Calculated properties

crystal; space group; system; functional; remark; result
Sr2La3C10; I4/mmm; -; r2SCAN meta-GGA; -; "lowest principal plasma energy 2.11 eV; ratio of the two largest principal plasma energies (smaller/larger) 1; solar absorptance of a flat surface 43 %; daylight transmittance at a film thickness of 10 nm 91 %; quasi-static Q_LSPR (−ε1/ε2) at 633 nm 1.36; optical reflectance for 633 nm light 56 %"
trigonal Ag2 Br6 Cd3 I12 Mg5; P321; -; r2SCAN+rVV10; -; atomic volume 31.4 Å³ per atom
MgIr2S4; Fd-3m; temperature: 300; HSE06 hybrid DFT; -; "largest eigenvalue of the κl tensor at 300 K (HSE06 + BTE) 33.63 W/(m·K); Tr(κL)/3 of the isotope-pure crystal at 300 K from the phonon Boltzmann equation with HSE06 33.99 W/(m·K); fraction of the scattering of heat-carrying phonons arising from four-phonon (4ph) processes in an HSE06 Boltzmann transport calculation at 300 K 2.9 %; phonon mean free path at 50% cumulative lattice thermal conductivity at 300 K (BTE, HSE06) 288.5 nm; κph(300 K) along a from HSE06 Boltzmann transport calculations 33.63 W/(m·K); κph,b (300 K, HSE06 BTE) 33.63 W/(m·K)"
rhombohedral CuCmO2; R-3m; temperature: 300, grain: 50; Boltzmann equation in the hybrid HSE06; without scattering by spins; "ratio of κL along the most conductive direction to that along the least conductive at 300 K (Boltzmann transport, HSE06) 1.10; orientation-averaged phonon thermal conductivity at 300 K for a crystallite size of 50 nm, calculated with the HSE06 hybrid functional 4.6 W/(m·K)"
orthorhombic intermetallic Co2CdIn5; Cccm; -; r2SCAN meta-GGA; -; E_form 0.08 eV/atom
rhombohedral B2 S4 W1; R-3m; -; r2SCAN+rVV10; -; atomic volume 15.6 Å³ per atom
Mg2TiO3; R-3m; -; r2SCAN meta-GGA; -; "shear modulus μ 155 GPa; elastic modulus (E) 368 GPa"
BiAuTe3; R3m; -; r2SCAN+D4; -; E_form -0.07 eV/atom
monoclinic mercurous molybdate; P2/c; -; r2SCAN with independent particles and HSE06's gap, where absorption reaches 1 per μm; by direct transitions alone, 0.35 eV above the indirect gap; E(α = 1 μm⁻¹) 4.02 eV
GaBO3; P21; -; r2SCAN meta-GGA; -; "mass per unit volume 4.17 g cm⁻³; energy relative to the most stable decomposition products 90 meV atom⁻¹; crystal binding energy relative to isolated atoms 5.76 eV/atom"
Ti3B2N2; R-3m; -; isotropic Eliashberg theory in r2SCAN; -; superconducting Tc within the isotropic approximation to Eliashberg theory 2.5 K
rhombohedral S1 Sb2 Se2; R-3m; -; r2SCAN+rVV10; -; atomic volume 26.2 Å³ per atom
hexagonal rubidium tantalum sulfide (RbTaS2); P6_3/mmc; (0001) facet; r2SCAN meta-GGA; may be polar; surface energy σ 1.13 J m-2
monoclinic Cs4 Hg3 In4 Te12 Zn1; C2/c; -; HSE06 hybrid DFT; -; theoretical direct gap Eg^dir 1.82 eV
tetragonal zirconium palladium silicide (ZrPd5Si); P4/mmm; -; r2SCAN meta-GGA; -; "shear modulus μ 66 GPa; elastic modulus (E) 177 GPa"
monoclinic lutetium borate (30-1); C2/c; -; r2SCAN meta-GGA; -; ionization potential (IP) 6.47 eV